First-principles data

La2Ir2Ga (space group No. 15) | DFT (r2SCAN) | net magnetic moment 0.0 μB/atom
LiTaO2 (space group P63/mmc) | SCAN | formation energy -2.6 eV/atom
Ga2Al4O8(O2) (space group No. 58) | G₀W₀@r2SCAN | calculated excess of the least direct gap over the band gap by G0W0, before the exciton 0.01 eV
V5Si3B (space group No. 193), (11-20) surface plane | DFT (r2SCAN) | work function 4.7 eV
Na4Bi2O5 (space group No. 2), (-111) surface plane | DFT (r2SCAN) | ionization energy 4.6 eV
TlSbSeS (space group No. 2) | an optimally tuned hybrid (PBE-based, with a spin-orbit correction) | calculated excess of the least direct gap over the band gap, by the optimally tuned hybrid 0.20 eV
Li2Mg6Al (space group No. 69), (133) surface plane | DFT (r2SCAN) | surface energy 0.6 J/m2
α′-Ag3In (space group No. 221), (110) surface plane | DFT (r2SCAN) | surface energy 0.9 J/m2
CuGaTeSe (space group No. 24) | an optimally tuned hybrid (PBE-based, with a spin-orbit correction) | calculated excess of the least direct gap over the band gap, by the optimally tuned hybrid 0.00 eV
BiAl2Se4 (space group No. 126) | DFT (r2SCAN) | shear modulus 19 GPa | Young's modulus 45 GPa
BeGeAs2 (space group I-42d) | r2SCAN+rVV10 | density-of-states mass of the electrons 0.55 mₑ | density-of-states mass of the holes 0.91 mₑ | electrons' least distance to the next band, among the states near their edge 0.00 eV | electron mass in the lightest direction 0.30 mₑ | electron mass in the heaviest direction 0.60 mₑ | distance from the electrons' edge to the other spin's 0.00 eV
Co25Ru4 (space group I-43m), dilute Mg solute | DFT (r2SCAN) | heat of solution of Mg -0.17 eV | heat of solution of Mg at saturation 0.06 eV | change of volume by one atom of Mg 4.2 Å³
Mg2Ga (space group P-62c) | DFT (r2SCAN) | net magnetic moment 0.0 μB/atom
Zn5Se4S (space group No. 82), neutral zinc vacancy defect, Zn-rich | r2SCAN+rVV10 | formation energy 3.8 eV
BiInTe3 (space group P21/m), start: r²SCAN | GW (G₀W₀@r2SCAN) | calculated band gap 0.8 eV
Nb5GaC2 (space group No. 71) | DFT (r2SCAN) | formation energy -0.4 eV/atom
Ca23SnGe4O32 (space group No. 38) | hybrid DFT (HSE06) | density 3.65 g/cm³ | energy above competing phases 104 meV/atom
Gd3YO6 (space group No. 148), (21-34) surface plane | r2SCAN+rVV10 | ionization energy 4.5 eV
CdSnAsP (space group Cc) | G0W0 with spin-orbit coupling | calculated band gap 0.6 eV
MgSnAsP (space group No. 24), sodium incorporated on the magnesium sublattice | a hydrogen-like model (on r2SCAN+rVV10's band mass) (remark: a hydrogen-like estimate) | defect's acceptor level, above the valence-band top 0.04 eV | defect's deepest level, from the nearer band edge 0.04 eV
AlTaO4 (space group C2/m), Mn on Al's site | r2SCAN, against HSE06's band edges | defect's donor level, below the conduction-band bottom 2.85 eV | defect's acceptor level, above the valence-band top 4.01 eV | defect's deepest level, from the nearer band edge 2.85 eV
β-Al2Te3 (space group No. 14), (001) surface plane | r2SCAN+rVV10 | ionization energy 5.2 eV
ZrSnO3 (space group No. 87), (130) surface plane | DFT (r2SCAN) (remark: perhaps lowered by a distortion) | surface energy 0.3 J/m2
BaY7Mo8F48 (space group R-3) | DFT (r2SCAN) | volume 18 Å³/atom